First-principles data

Compound & Space group & Theory & Remark & Result \\
\hline
ordered Cd₀.₈Zn₀.₂S₀.₂Te₀.₈ & R3m, rhombohedral & GGA-PBEsol & doubtful: the gap is so narrow that the bands may be inverted & hole mass (harmonic mean over directions) 0.128 m_e \\
tin platinum sulfide (SnPt₃S₈) & C2/m, monoclinic & LDA & doubtful & hole mass (harmonic mean over directions) 1.488 m_e \\
ScAgSe2 & P-421m & vdW-DF-C09 & - & hole mass (harmonic mean over directions) 0.489 m_e \\
strontium tin chloride (SrSnCl₆) & Fm-3m, cubic & GLLB-SC & doubtful & hole mass (harmonic mean over directions) 2.740 m_e \\
HgZn₂SSe₂ & Imm2, orthorhombic & mBJ & - & hole mass (harmonic mean over directions) 0.406 m_e \\
ordered Si₀.₅Ge₀.₅SSe & Imma, orthorhombic & rVV10 & - & hole mass (harmonic mean over directions) 1.019 m_e; shear modulus (Hill average) 8.54 GPa; Young's modulus (Hill average) 22.52 GPa; highest zone-centre vibration of the computed cell 509.2 cm⁻¹; energy of mixing from SiSSe and GeSSe in the Cmmm structure 0.753 meV/atom; Poisson's ratio (Hill average) 0.318 \\
sodium gold aluminum selenide (NaAuAl₂Se₄) & I-4, tetragonal & N12 & - & hole mass (harmonic mean over directions) 1.454 m_e; highest zone-centre vibration of the computed cell 358.5 cm⁻¹ \\
lutetium orthoniobate (LuNbO₄) & P2₁/c, monoclinic & GGA-PBEsol & doubtful & hole mass (harmonic mean over directions) 0.888 m_e \\
BaTiN2 & I-42d & GGA-PBEsol & - & hole mass (harmonic mean over directions) 0.687 m_e; shear modulus (Hill average) 34.29 GPa; Young's modulus (Hill average) 92.51 GPa; elastic constant C11 201.4 GPa; elastic constant C12 72.68 GPa \\
sodium hafnium tungsten oxide (Na₂HfWO₆) & R-3, rhombohedral & HISS+SOC & doubtful & hole mass (harmonic mean over directions) 3.908 m_e \\
magnesium gallium oxide (Mg₃Ga₂O₆) & R3m, rhombohedral & GGA-PBEsol & doubtful & hole mass (harmonic mean over directions) 2.649 m_e \\
magnesium aluminum selenide (MgAl₂Se₄) & P-42m, tetragonal & r2SCAN-L & doubtful & hole mass (harmonic mean over directions) 0.952 m_e \\
OsTeSe & Pmn21 & r²SCAN & - & hole mass (harmonic mean over directions) 0.749 m_e \\
RbCd₂BO₃Cl₂ & R32, rhombohedral & r²SCAN & - & hole mass (harmonic mean over directions) 2.184 m_e; highest zone-centre vibration of the computed cell 1244 cm⁻¹ \\
lanthanum yttrium selenide (LaY₃Se₈) & Cm, monoclinic & HSE & - & hole mass (harmonic mean over directions) 0.877 m_e; shear modulus (Hill average) 23.15 GPa; Young's modulus (Hill average) 61.56 GPa; highest zone-centre vibration of the computed cell 294.5 cm⁻¹; Poisson's ratio (Hill average) 0.330; longitudinal speed of sound in a polycrystal 4.174 km/s \\
BeZn4S2Se3 & R3m & r2SCAN+rVV10 & - & hole mass (harmonic mean over directions) 0.386 m_e \\